Computed values

monoclinic Au2MgF8 [C2/m], Cl_F defect (site 1 of 3), substitution level 1/24 by HSE06+D3 → lattice constant a 9.088 Å, lattice constant b 6.480 Å, lattice constant c 5.604 Å, mean distance from the doped site to its 2 nearest neighbours 2.347 Å, change in volume per atom 4.305 %